CCSD(T)//ωB97X-D3(BJ) gives the reaction AlCl2(NC4H8)(g) + e⁻ → AlCl(NC4H8)⁺(g) + Cl⁻(g) + e⁻ (ligand: pyrrolidino) (remark: not checked against measurements) a thermochemical threshold at 0 K of 8.55 eV.